a Si dangling bond (backed by three O) near the interface of SiO2 on Si(001) (model 3), 3.6 Å into the amorphous SiO2 from interface 2, total charge 0, reaction: Si• + H2S → Si-SH + H / HISS (remark: one path at one site in one model; not checked against measurements) / forward barrier: 0.21 eV / reverse barrier: 0.20 eV / reaction energy (final less initial state): 0.01 eV